Crystal; Symmetry; Case; Method; Remark; Result
amorphous In-Ga-Zn oxide (In:Ga:Zn = 2:3:1); -; "O atom (neighbours Ga at 1.86 Å (which has 4 O), In at 2.13 Å (6 O), In at 2.18 Å (5 O); 3.17 Å from the defect) at an O vacancy (charge +1; the missing O was bonded to 1 In, 2 Ga and 1 Zn; nearest metals Ga at 1.8 Å, Ga at 2.3 Å, In at 2.3 Å, Zn at 2.8 Å and Ga at 3.4 Å)"; LAK on r²SCAN geometries; "not checked against measurements; a learned potential made the glass; this form is never the stable one in HSE06"; "¹⁷O isotropic hyperfine coupling constant -27.5 MHz; smallest-magnitude principal component of the oxygen-17 hyperfine interaction -17.8 MHz; intermediate-magnitude principal value of the ¹⁷O hyperfine tensor -18.1 MHz; ¹⁷O HFC tensor principal value of greatest magnitude -46.6 MHz"
supported Co_3 cluster on a single layer of MoSe₂; -; unreacted with the surface; DFT (PBEsol); "the same calculation in r2SCAN+rVV10 missed its lab check; rests on an intact structure that is metastable against reacting with the surface; the flat form isn't level"; energy of the heaped or upright form less the flat-lying form 0.09 eV
AlF₃/α-AlF₃(011̄2) with one AlF₃ unit added; -; ligand transfer F* + HBr → Br* + HF, which hands Br to the added Al atom (originally bonded to 5 F), simulation cell with a 1.92 nm² cross-section parallel to the surface; RPBE//r²SCAN+rVV10; "r2SCAN+rVV10 missed its lab check on barriers; the barrier may be largely the molecule's release from another site"; "energy barrier from the adsorbed state 1.13 eV; ΔE_TS (relative to the separated reactants) 0.88 eV; activation energy of the reverse reaction, measured from the adsorbed products 0.56 eV"
the gas-phase dissociative electron attachment e⁻ + As(CF3)2 → As(CF3)⁻ + CF3; -; -; ωB97M-V//ωB97X-D3(BJ); not checked against measurements; thermodynamic threshold energy at 0 K 0.76 eV
Sr₁₀Al₄Si₆O; Immm, No. 71; crystal structure from r²SCAN, cell edges a, b, c in order of increasing length; LAK; -; ballistic conductance per unit area across the (111) plane 0.115 ×10¹⁵ S/m²
cuprite copper(I) oxide; -; Tiᵢ center; DFT (r2SCAN); -; "QTAIM charge of the Ti atom with the defect in the +3 charge state 1.91 e; QTAIM charge of the Ti atom with the defect in the +2 charge state 1.96 e"
a-Si₃N₄ with 4.3 NH₂/nm² and 4.3 NH/nm²; -; reaction NH2* + HexSH → C6H13S* + NH3 (HexSH = hexanethiol), cell footprint 1.16 nm²; HSE06-D3(BJ)//r²SCAN+rVV10; "r2SCAN+rVV10 missed its lab check on barriers; a higher saddle may lie on the way; its edge-sharing tetrahedra may be unusually reactive; one patch of a glass that a learned potential made; the slab has a lower form"; "reaction barrier from the adsorbed state 0.98 eV; saddle-point energy relative to the isolated reactants -0.04 eV"
amorphous In-Zn oxide (In:Zn = 1:3); -; O atom (bonded to 1 In and 3 Zn at 1.99 to 2.38 Å), defect-free, quenched sample 2; DFT (r2SCAN); "such values missed their lab check; a learned potential made the glass"; "C_Q (e²qQ/h) of ¹⁷O 1.64 MHz; electric-field-gradient (EFG) asymmetry η 0.79"
amorphous In-Ga-Zn-O (In:Ga:Zn = 2:1:1); -; O atom (bonded to 2 In and 1 Ga at 1.83 to 2.21 Å), defect-free quenched configuration #5; LAK on r²SCAN geometries; "such values missed their lab check; a learned potential made the glass"; C_Q (e²qQ/h) of ¹⁷O 4.65 MHz
single W adatom on one-layer WS₂; -; -; r²SCAN+rVV10; "this method missed its lab check on metal adatoms; one such structure, met by chance"; adsorption energy from the free atom, once it has entered or rearranged the surface -4.041 eV
substitutional nitrogen impurity (N_O) in amorphous InGaZnO₄; -; original O-site coordination: 1 Zn + 3 In at 1.91, 2.16, 2.16 and 2.29 Å, respectively; DFT (r2SCAN); "a learned potential made the glass; not checked against measurements, and a related check on crystals missed; one site in one model"; "incorporation energy of ½N₂ into the O vacancy (initial charge 0, final charge -1, Fermi energy at the CBM, negative if exothermic) 0.34 eV; incorporation energy of ½N₂ into the O vacancy (initial charge +2, final charge -1, Fermi energy at the CBM, negative if exothermic) -0.18 eV"
ruthenium metal; P6₃/mmc, No. 194; Y_Ru at the unstable stacking fault along the 1/3[1̄21̄0] slip path on (101̄0); PBEsol on r²SCAN geometries; "not checked against measurements; the reference site may not be converged"; E_seg at the site nearest the fault plane, negative for binding -1.389 eV
gallium antimonide; F4̄3m, No. 216; anti-phase boundary on the (110) plane, biaxially stretched by 2% in the plane, recurring with a period of 30 Å; DFT (r2SCAN); "not checked against measurements; a shift away from the gap comes only from the repetition"; "calculated BGN 0.053 eV; ΔE_v relative to the perfect crystal 0.117 eV; E_CBM − E_CBM(perfect crystal) 0.063 eV"
the gas-phase dissociative electron attachment e⁻ + AlFBr → AlBr + F⁻; -; -; CCSD(T)//ωB97X-D3(BJ); not checked against measurements; thermodynamic threshold energy at 0 K 1.31 eV
isolated neutral Co–Rb atom pair; -; lowest state found, E(AB) − E(A) − E(B); scalar-relativistic LDA; not checked against measurements; "E_int at R = 0.25 Å 10190.3 eV; E_int at R = 0.3 Å 6742.1 eV; E_int at R = 0.35 Å 4458.4 eV; E_int at R = 0.4 Å 3069.6 eV; E_int at R = 0.45 Å 2199.7 eV; E_int at R = 0.5 Å 1608.8 eV"
TaCl₅(a) → TaCl₄(a) + Cl(a) on the Si-terminated (101̄2) face of TaSi₂; -; -; harmonic transition-state theory on rev-vdW-DF2; this method missed its lab check on barriers; "base-10 logarithm of the forward reaction rate constant in s⁻¹ at 200 °C 10.2; base-10 logarithm of the forward reaction rate constant in s⁻¹ at 300 °C 10.7; base-10 logarithm of the forward reaction rate constant in s⁻¹ at 400 °C 11.0; log10 of the backward rate constant in site⁻¹ s⁻¹ at 300 °C and unit coverages 6.3; log10 of the fraction of gas-phase collisions with the surface that lead to reaction at 300 °C 0.0"
(0001)-oriented α-quartz (SiO₂) with surface fluorine at an areal density of 9.7 atoms/nm²; -; "etch step (*O)SiF3 + CF2(g) → SiF3-CF2-*O (CF2 inserting into the Si-O back bond; once the site has reacted with 1 HF), computational cell spanning 1.44 nm² in the surface plane"; HSE06-D3(BJ)//r²SCAN+rVV10 with a CCSD(T) cluster correction; r2SCAN+rVV10 missed its lab check on barriers; "activation energy E_a with respect to the adsorbed reactant state 1.63 eV; ΔE_TS vs. isolated reactants 1.44 eV; E_a,rev 1.63 eV; effective barrier (largest energy rise from an earlier to a later state along the pathway) 1.63 eV"
isolated neutral Ca–Rh atom pair; -; lowest state found, E(AB) − E(A) − E(B); scalar-relativistic ωB97M-V; not checked against measurements; "E_int at R = 1.2 Å 40.86 eV; E_int at R = 1.3 Å 24.20 eV; E_int at R = 1.4 Å 13.63 eV; E_int at R = 1.5 Å 7.071 eV; E_int at R = 1.6 Å 3.145 eV; E_int at R = 1.8 Å -0.341 eV"
N impurity at the Sigma 11 (113) symmetric tilt boundary about [11̄0] in fcc Ir; -; one impurity atom per 0.86 nm²; DFT (PBEsol); only its sign in r2SCAN was checked against measurements; free-surface minus interface segregation energy per solute atom (Rice-Wang, negative = embrittling), with the most stable site on either fracture surface -2.91 eV
gaseous AsH2Br⁺; -; doublet, cation of: bromoarsine; ωB97X-D3(BJ); -; E_ZPE 0.446 eV
isolated neutral Sb–Bi atom pair; -; classical trajectories on the repulsive branch of the lowest potential curve found, at the stated c.m. energy; scalar-relativistic LDA; not checked against measurements; "diffusion cross section at 100 eV 6.02 Å²; diffusion cross section at 300 eV 3.99 Å²; diffusion cross section at 1000 eV 2.34 Å²; diffusion cross section at 3000 eV 1.30 Å²"
otherwise clean silicon (001)-(2×1) surface; -; reaction H* + H* → H2(g) (recombinative desorption) at neighbouring atoms of two dimers in one row (Si-H and Si-H), cell cross-section 2.36 nm² parallel to the surface; RPBE//r²SCAN+rVV10; "r2SCAN+rVV10 missed its lab check on barriers; a bare dimer is flat rather than buckled in some state; the reference surface relaxed to a lower form"; "E_a 2.06 eV; reverse reaction barrier relative to the adsorbed product state 0.15 eV"
aqueous equilibrium [NbO(OH)4(H2O)]⁻ + C3H4O4 ⇌ [NbO(C3H2O4)(OH)2(H2O)]⁻ + 2 H2O; -; ligand, in any protonation state: malonate; ωB97M-V/SMD//B3LYP-D4 with 12 explicit outer waters; not checked against measurements, and ωB97M-V/SMD's mean absolute error on binding constants is 1.8 log units; "log10 equilibrium constant (25 °C) 10.3; standard Gibbs free energy of reaction at 25 °C -58.6 kJ mol⁻¹"
bare TiN(100); -; "surface Ti atom (bonded to 5 N, and to Cl of the adsorbate; level with the adsorbate-free surface's top heavy atom; one of 2 alike) beside intact adsorbed MoO2Cl2, coverage 0.86 per nm²"; r²SCAN+rVV10; -; "smallest bonded Ti–N distance 2.08 Å; d_max(Ti–N) 2.15 Å; interatomic distance of the Ti-Cl bond (substrate to adsorbate) 2.46 Å"
LaIr2As2; P4/nmm; r2SCAN structure; PBEsol + Boltzmann transport with a constant mean free path; the same calculation in r2SCAN missed its lab check; "apparent carrier concentration from the magnitude of the mean Hall coefficient at 295 K 2.80 ×10²² cm⁻³; Hall mobility per nm of mean free path at 295 K 1.15 cm² V⁻¹ s⁻¹"
molybdenum monocarbide; P6̄m2, No. 187; aluminum impurity atoms dissolved, chemical-potential range limited by precipitation of the pure elements or by vacancies forming spontaneously, without other compounds as competing phases; PBEsol on r²SCAN geometries; not checked against measurements; "equilibrium interstitial diffusion activation energy Q in the Mo-rich limit, measured from its lowest-energy site 4.46 eV; equilibrium interstitial diffusion activation energy Q in the C-rich limit, measured from its lowest-energy site 4.91 eV"
elementary step CH₃C(C)CH₂* + O* → CH₃C(C)CH* + OH* on Mo(110); -; -; harmonic transition-state theory on rev-vdW-DF2; this method missed its lab check on barriers; "log10 k_fwd (s⁻¹ per site, unit coverages) at 200 °C 0.6; log10 k_fwd (s⁻¹ per site, unit coverages) at 300 °C 2.8; log10 k_fwd (s⁻¹ per site, unit coverages) at 400 °C 4.3; log10 of the backward rate constant in site⁻¹ s⁻¹ at 300 °C and unit coverages 7.3"
bare Al(111); -; "In atom (in C2H6In; bonded to 2 C, and to 2 Al of the surface) of reacted InMe3 (split into C2H6In (on Al) and CH3 (on Al)), coverage 0.91 per nm²"; PBEsol ΔSCF on r²SCAN+rVV10 geometries; "its lab check passed, but had no case like this; its calibration, in a metal, may not carry over; other products may be lower"; binding energy E_b of the indium 3d5/2 level with respect to the Fermi energy after calibration to one experimental line 443.83 eV
C diffusion into the Si-terminated PtSi(011) surface; -; axes b < a < c, 1.3 C atoms/nm², from its most stable site up to 2.37 Å deep to that 2.37 to 4.73 Å deep; RPBE + harmonic transition-state theory on rescaled rev-vdW-DF2 geometries and vibrations; "not checked against measurements; a host atom moved far off its site"; "log₁₀ k (T = 200 °C, k in s⁻¹) 3.8; log₁₀ k (T = 300 °C, k in s⁻¹) 5.4; log₁₀ k (T = 400 °C, k in s⁻¹) 6.6"
Ga-Zn-O in the amorphous phase (Ga:Zn at. ratio 5:1); -; "Ga atom (with a share of the trapped electrons; neighbours O at 1.81, 1.84, 1.85 and 1.85 Å; nearest metal Ga at 2.80 Å; 2.34 Å from the defect) at an O vacancy (charge 0; the missing O was bonded to 2 Ga and 2 Zn; nearest metals Zn at 1.6 Å, Ga at 1.6 Å, Zn at 2.2 Å, Ga at 2.3 Å and Ga at 3.2 Å)"; DFT (r2SCAN); "such values missed their lab check; a learned potential made the glass"; "⁷¹Ga quadrupolar coupling constant C_Q 28.1 MHz; electric-field-gradient (EFG) asymmetry η 0.46"
GaMe3 adsorbed on bare rutile TiO2(110); -; non-dissociative adsorption, θ = 0.87 nm⁻²; r²SCAN+rVV10; at best metastable, as a reacted form is lower in r2SCAN+rVV10; "length of the shortest adsorbate-to-surface C-Ti bond 2.72 Å; largest change in Ga-C bond length on adsorption 0.037 Å"
HfO₂ (Pbcn, SG 60) with lutetium at 6.25% of cation sites, charge neutrality being kept by oxygen vacancies at 1.56% of oxygen sites; -; fully relaxed Hf₃₀Lu₂O₆₃ supercell, one special quasi-random structure; r²SCAN+rVV10; -; "effective coordination number of lutetium 5.4; average bond length of Lu 2.180 Å; effective coordination number of hafnium 5.8; average bond length of Hf 2.079 Å; effective coordination number of oxygen 2.9; average bond length of O 2.084 Å"